Simulation summary

We ran MACE-MPA-0 (machine-learned potential) on Sc2TiN3 (Cmmm) and found that its bulk modulus is 227 GPa.
When orthorhombic Ti$_4$Sn$_3$SrO$_{12}$ (Amm2) (-1.5% uniaxial strain along [010], other dimensions held) is calculated with SG4, the theoretical smallest direct gap is 1.197 eV.
When GeTiS₂Te₂ (No. 164) is calculated with LDA, the density of states within about 0.2 eV of the Fermi level is 0.369 states/eV per atom.
When monoclinic NiRu$_5$Si$_6$ (C2/m) is calculated with PBEsol, the theoretical band gap is 0.0 eV.
When orthorhombic Ga$_2$MgTe$_4$ (Ama2) is calculated with PET-OMat-S (machine-learned potential), the volume is 34 Å³/atom.
When monoclinic Sn$_4$Ni$_3$ (C2/m) (-2.4% uniaxial strain along [100]) is calculated with r²SCAN (remark: doubtful: the average over energy may be far from the value at the Fermi level itself, and can even change the other way), the density of states within about 0.2 eV of the Fermi level is 0.387 states/eV per atom.
We ran r²SCAN on orthorhombic Ni$_4$P$_2$O$_9$ (Pnma) and found that its largest spin moment on one atom is 1.688 μB.
We ran GFN1-xTB (tight binding) on orthorhombic ordered AlP$_{0.2}$As$_{0.6}$Sb$_{0.2}$ (Imm2) (Imm2 order with 40% unlike pairs) and found that its volume is 22 Å³/atom.
We ran PET-OMat-S (machine-learned potential) on tetragonal Al$_4$NiCo$_5$Mo$_2$ (I4/mmm) and found that its formation energy is -0.4 eV/atom.
When cubic GaWCl$_6$ (F$\bar{4}$3m) is calculated with vdW-DF3-opt1, the volume is 26 Å³/atom.
When rhombohedral Cu$_3$In$_2$ (R$\bar{3}$m) is calculated with mBEEF (remark: doubtful: it includes the strain energy of another functional's geometry), the formation energy is 0.2 eV/atom.
We ran HSE06+D3(BJ) on trigonal Pt$_3$TaS$_3$Se$_5$ (P3m1) and found that its theoretical band gap is 0.0 eV.